Crystal, Symmetry, Functional, Result
rhombohedral H1 Se2 Ta1, "R3m, no. 160", rev-vdW-DF2, elastic stiffness c13 10.12 GPa; elastic stiffness c33 41.78 GPa; elastic stiffness c44 12.13 GPa; VRH Poisson's ratio 0.234
tetragonal Mg1 Se3 Zn2, "I4̄m2, no. 119", DFT-PBEsol, "elastic stiffness c13 49.15 GPa; elastic stiffness c33 79.45 GPa; elastic stiffness c44 29.58 GPa; VRH Poisson's ratio 0.330; speed of sound (longitudinal, polycrystalline) 4.394 km s⁻¹; v_t (polycrystal) 2.212 km s⁻¹"
tetragonal Hf1 Mo3, "P4/mmm, no. 123", DFT-PBEsol, "elastic stiffness c13 144.7 GPa; elastic stiffness c33 384.8 GPa; elastic stiffness c44 68.59 GPa; intraband plasma frequency ω_p (isotropic average) 7.705 eV; ħω_p,ab 7.720 eV; c-axis Drude plasma frequency 7.674 eV"
RbSnAs, P3m1, DFT-HSE06, "elastic stiffness c13 14.74 GPa; elastic stiffness c33 43.52 GPa; elastic stiffness c44 12.67 GPa; VRH Poisson's ratio 0.261; speed of sound (longitudinal, polycrystalline) 3.240 km s⁻¹; v_t (polycrystal) 1.841 km s⁻¹"
tetragonal Al4 Ga2 P3 Sb3, "P4̄m2, no. 115", DFT-PBEsol, "elastic stiffness c13 49.18 GPa; elastic stiffness c33 101.0 GPa; elastic stiffness c44 45.54 GPa; VRH Poisson's ratio 0.267; Vickers hardness (empirical model) 5.561 GPa; speed of sound (longitudinal, polycrystalline) 5.372 km s⁻¹"
CaIrGe2, R-3m, DFT-HSE06, "elastic stiffness c13 49.44 GPa; elastic stiffness c33 85.36 GPa; elastic stiffness c44 40.66 GPa; VRH Poisson's ratio 0.350; speed of sound (longitudinal, polycrystalline) 3.977 km s⁻¹; v_t (polycrystal) 1.912 km s⁻¹"
hexagonal Cu1 Ir1 La1, "P6̄m2, no. 187", DFT-PBEsol, "elastic stiffness c13 74.15 GPa; elastic stiffness c33 121.1 GPa; elastic stiffness c44 29.47 GPa; intraband plasma frequency ω_p (isotropic average) 3.453 eV; ħω_p,ab 3.660 eV; c-axis Drude plasma frequency 2.994 eV"
trigonal Ca2 H2 Se1, "P3̄m1, no. 164", DFT-PBEsol, "elastic stiffness c13 30.43 GPa; elastic stiffness c33 95.30 GPa; elastic stiffness c44 37.31 GPa; VRH Poisson's ratio 0.222; speed of sound (longitudinal, polycrystalline) 5.529 km s⁻¹; v_t (polycrystal) 3.306 km s⁻¹"
tetragonal Al6 As1 P5, "P4̄m2, no. 115", DFT-PBEsol, "elastic stiffness c13 64.24 GPa; elastic stiffness c33 123.6 GPa; elastic stiffness c44 57.99 GPa; VRH Poisson's ratio 0.275; Vickers hardness (empirical model) 6.748 GPa; speed of sound (longitudinal, polycrystalline) 7.444 km s⁻¹"
tetragonal Al1 Na1 O4 V1, "I4̄, no. 82", DFT-PBEsol, "elastic stiffness c13 35.54 GPa; elastic stiffness c33 46.21 GPa; elastic stiffness c44 21.89 GPa; largest local spin magnetic moment μ_spin 0.770 μ_B; VRH Poisson's ratio 0.314; speed of sound (longitudinal, polycrystalline) 5.019 km s⁻¹"
rhombohedral Cs1 Ir1 S2, "R3̄m, no. 166", SOGGA, "elastic stiffness c13 45.29 GPa; elastic stiffness c33 101.0 GPa; elastic stiffness c44 42.40 GPa; VRH Poisson's ratio 0.258; speed of sound (longitudinal, polycrystalline) 4.343 km s⁻¹; v_t (polycrystal) 2.480 km s⁻¹"
trigonal Cd1 Pb1 Se2, "P3m1, no. 156", rVV10, "elastic stiffness c13 19.95 GPa; elastic stiffness c33 71.26 GPa; elastic stiffness c44 4.24 GPa; VRH Poisson's ratio 0.392; speed of sound (longitudinal, polycrystalline) 2.608 km s⁻¹; v_t (polycrystal) 1.100 km s⁻¹"
tetragonal Mg2 Sn1 Ti1, "P4/mmm, no. 123", DFT-PBEsol, "elastic stiffness c13 37.60 GPa; elastic stiffness c33 132.3 GPa; elastic stiffness c44 56.94 GPa; intraband plasma frequency ω_p (isotropic average) 3.937 eV; ħω_p,ab 4.162 eV; c-axis Drude plasma frequency 3.442 eV"
trigonal Cd1 Mg2 O4 Zn1, "P3m1, no. 156", DFT-PBEsol, "elastic stiffness c13 91.79 GPa; elastic stiffness c33 183.0 GPa; elastic stiffness c44 30.33 GPa; VRH Poisson's ratio 0.367; speed of sound (longitudinal, polycrystalline) 5.915 km s⁻¹; v_t (polycrystal) 2.709 km s⁻¹"
tetragonal Pt1 Rh1 Ti1 Zn1, "I4̄m2, no. 119", DFT-PBEsol, elastic stiffness c13 183.1 GPa; elastic stiffness c33 289.3 GPa; elastic stiffness c44 110.6 GPa; intraband plasma frequency ω_p (isotropic average) 4.953 eV; c-axis Drude plasma frequency 7.557 eV; mean ρ_0 × λ over crystal directions 12.62 10⁻¹⁶ Ω m²
MgCd2WO6, R3, DFT-PBEsol, "elastic stiffness c13 86.08 GPa; elastic stiffness c33 161.9 GPa; elastic stiffness c44 65.41 GPa; VRH Poisson's ratio 0.293; speed of sound (longitudinal, polycrystalline) 5.402 km s⁻¹; v_t (polycrystal) 2.923 km s⁻¹"